Calculated properties

r²SCAN with HSE06 band edges gives substitutional F on the O site (FO) in NbLaCa2O6 [R3] (9b lattice site, (x, y, z) = (0.07, 0.67, 0.28), growth limit where this defect forms most easily) (remark: further charges may be stable) an E_f(q = +1, EF = E_VBM) of -3.21 eV and an E_f(q = 0, EF = E_VBM) of 1.05 eV. r²SCAN with HSE06 band edges predicts that Mo on Al's site in Al2Mo3O12 [Pbcn] (in the growth that favours it most) has an E_f(q = -3, EF = E_VBM) of 16.66 eV. r²SCAN+rVV10 with HSE06 band edges gives substitutional Sb on the Te site (SbTe) in sulvanite-type TaCu3Te4 (growth conditions most conducive to defect formation) an E_f(q = 0, EF = E_VBM) of 1.41 eV and an E_f(q = -1, EF = E_VBM) of 1.68 eV. r²SCAN with HSE06 band edges gives substitutional Ru on the C site (RuC) in 4H-SiC (2a position (0, 0, 0.19), optimal growth conditions for forming this defect) an E_f(q = +4, EF = E_VBM) of 5.24 eV, an E_f(q = +2, EF = E_VBM) of 4.49 eV, an E_f(q = +1, EF = E_VBM) of 5.23 eV, an E_f(q = 0, EF = E_VBM) of 6.08 eV, an E_f(q = -1, EF = E_VBM) of 9.03 eV and an E_f(q = -2, EF = E_VBM) of 12.09 eV. r²SCAN with HSE06 band edges predicts that interstitial H in orthorhombic Y2W3O12 [Pbcn] (in the growth that favours it most) has an E_f(q = +1, EF = E_VBM) of -2.17 eV, an E_f(q = 0, EF = E_VBM) of 2.37 eV and an E_f(q = -1, EF = E_VBM) of 6.52 eV. r²SCAN+rVV10 with HSE06 band edges gives Er on Cd's site in MgCd3S4 [P-43m] (in the growth that favours it most) an E_f(q = +1, EF = E_VBM) of -0.93 eV and an E_f(q = 0, EF = E_VBM) of 1.72 eV. r²SCAN+rVV10 with HSE06 band edges predicts that a Hg vacancy (VHg) in ordered Hg0.25Cd0.75Te [I-42m] (growth conditions most conducive to defect formation) has an E_f(q = +2, EF = E_VBM) of 1.76 eV, an E_f(q = -1, EF = E_VBM) of 1.90 eV and an E_f(q = -2, EF = E_VBM) of 2.34 eV. r²SCAN with HSE06 band edges gives substitutional Mg on the Al site (MgAl) in Al3ScC3 [P6_3/mmc] (4f position, fractional coordinates 1/3, 2/3, 0.63, growth conditions that best promote this defect) an E_f(q = 0, EF = E_VBM) of 1.04 eV and an E_f(q = -1, EF = E_VBM) of 1.04 eV. r²SCAN with HSE06 band edges gives Ag vacancy in chalcopyrite AgAlS2 [I-42d] (in the growth that favours it most) (remark: further charges may be stable) an E_f(q = +1, EF = E_VBM) of 1.52 eV, an E_f(q = 0, EF = E_VBM) of 1.01 eV and an E_f(q = -1, EF = E_VBM) of 1.48 eV. r²SCAN+rVV10 with HSE06 band edges gives Sn on Se's site in 1T-SnSe2 [P-3m1] (in the growth that favours it most) (remark: further charges may be stable) an E_f(q = +4, EF = E_VBM) of -2.18 eV and an E_f(q = +2, EF = E_VBM) of -0.30 eV. r²SCAN+rVV10 with HSE06 band edges predicts that substitutional C on the Sb site (CSb) in Zn2CaSb2 [P-3m1] (growth conditions most conducive to defect formation) has an E_f(q = 0, EF = E_VBM) of 2.57 eV and an E_f(q = -1, EF = E_VBM) of 2.58 eV. r²SCAN with HSE06 band edges gives C on P's site in Ca3InP3 [Pnma] (site 4c at 0.05 0.25 0.37, in the growth that favours it most) (remark: further charges may be stable) an E_f(q = 0, EF = E_VBM) of 3.08 eV and an E_f(q = -1, EF = E_VBM) of 3.16 eV. r²SCAN+rVV10 with HSE06 band edges gives substitutional O on the Te site (OTe) in Nb2SiTe4 [P2_1/c] (Wyckoff site 4e at 0.12, 0.73, 0.88, growth conditions giving the lowest defect formation energy) an E_f(q = 0, EF = E_VBM) of 2.74 eV. r²SCAN with HSE06 band edges gives a native N interstitial (N_i) in Ge2ON2 [Cmc2_1] (reservoirs: phases into which the host would decompose) (remark: further charges may be stable) an E_f(q = +3, EF = E_VBM) of 0.48 eV, an E_f(q = +2, EF = E_VBM) of 1.46 eV, an E_f(q = +1, EF = E_VBM) of 2.41 eV, an E_f(q = 0, EF = E_VBM) of 3.58 eV, an E_f(q = -1, EF = E_VBM) of 7.35 eV and an E_f(q = -2, EF = E_VBM) of 11.38 eV. r²SCAN+rVV10 with HSE06 band edges gives the vacancy (VP) in orthorhombic black P (growth conditions most conducive to defect formation) an E_f(q = 0, EF = E_VBM) of 1.75 eV, an E_f(q = -1, EF = E_VBM) of 1.77 eV and an E_f(q = -2, EF = E_VBM) of 2.99 eV. r²SCAN with HSE06 band edges gives a Si vacancy (VSi) in PtSi3P2 [P1] (1a position (0.2, 0.74, 0.84), optimal growth conditions for forming this defect) (remark: further charges may be stable) an E_f(q = +2, EF = E_VBM) of 2.67 eV, an E_f(q = +1, EF = E_VBM) of 2.82 eV, an E_f(q = 0, EF = E_VBM) of 2.79 eV, an E_f(q = -1, EF = E_VBM) of 3.24 eV and an E_f(q = -2, EF = E_VBM) of 4.10 eV.